Computed values

Compound, Symmetry, Case, Functional, Remark, Surface energy [J m⁻²], observed
Ta2NiGe(010), P2_1/m, 5.4 Å film, DFT (PBEsol), -, 2.63, -
ordered Mg0.5Cd0.5S0.5Te0.5(11-20), R3m, 6.5 Å film, DFT (PBEsol), -, 0.36, -
Rb2HgGeSe4, I-4, "(100) surface, 3.9 Å film", r2SCAN+SOC, doubtful: it includes the strain energy of another functional's geometry, 0.23, -
BaPd2Al5(010), Immm, 11.0 Å film, DFT (PBEsol), -, 1.28, -
Rb2MgHF3(100), Immm, 6.1 Å film, HSE06 hybrid DFT, -, 0.35, -
Au3Cu2In(010), Cmmm, 6.5 Å film, MACE-MPA-0 (machine-learned potential), -, 0.61, -
RbAuSeS2(100), C2/c, 9.1 Å film, DFT-LDA, doubtful: it includes the strain energy of another functional's geometry, 0.21, -
NiCu5(11-20), P-3m1, 7.5 Å film, DFT (PBEsol), -, 2.10, -
Ag2SnSe3, Cmc21, "(010) surface, 7.3 Å film", DFT-LDA, doubtful: it includes the strain energy of another functional's geometry, 0.23, -
Zr2N2Se(10-11), P6_3/mmc, 6.1 Å film, r2SCAN+rVV10, -, 1.76, -
Mg2Y3Au3Zn(010), Amm2, 13.0 Å film, HSE06 hybrid DFT, doubtful: it includes the strain energy of another functional's geometry, 1.33, -
β-W(110), -, 4.4 Å film, EAM (force field), -, 2.17, W (Im-3m): mean surface energy = 2.9 J/m² (crystal-vapour)
ordered Ga0.8Al0.2Sb(100), I-4, 19.4 Å film, HISS, doubtful: it includes the strain energy of another functional's geometry, 0.89, -
LiMgInO3(010), Imm2, 6.4 Å film, r2SCAN meta-GGA, -, 1.02, -
YbNi2P2(100), I4/mmm, 11.5 Å film, MS-PBEl, doubtful: it includes the strain energy of another functional's geometry, 1.33, -
CoPd2Ni5(001), Immm, 15.0 Å film, PET-OMat-S (machine-learned potential), -, 2.26, -
BaZrO3(10-10), R-3c, 3.4 Å film, DFT (PBEsol), -, 0.95, -
NbPd4, I4/m, "(100) surface, 15.6 Å film", vdW-DF3-opt2, doubtful: it includes the strain energy of another functional's geometry, 2.30, -
RaN2(010), C2/c, 4.5 Å film, r2SCAN meta-GGA, -, 0.69, -
La6CuSe5, C2/m, "(010) surface, 12.7 Å film", r2SCAN meta-GGA, -, 0.87, -
PtPd2Ag6, C2/m, "(100) surface, 12.7 Å film", HSE06 hybrid DFT, doubtful: it includes the strain energy of another functional's geometry, 1.11, -
AuSnAs(11-20), P3m1, 7.8 Å film, HSE06 hybrid DFT, doubtful: it includes the strain energy of another functional's geometry, 0.55, -
Y2Pd6B, R-3m, "(0001) surface, 9.3 Å film", r2SCAN+SOC, doubtful: it includes the strain energy of another functional's geometry, 1.36, -
MgCu2SiSSe3(010), Cm, 7.9 Å film, r2SCAN meta-GGA, -, 0.59, -